Computed values

| Compound | Theory | NF₃ binding strength [kJ mol⁻¹] | ρ [g/cc] | Largest included sphere diameter [Å] | Pore limiting diameter [Å] |
|---|---|---|---|---|---|
| Mg2(acetylenedicarboxylate)(acetylenedicarboxylate)(dabco) | The DFT code (rVV10) | 22.4 | 0.750 | 6.92 | 5.7 |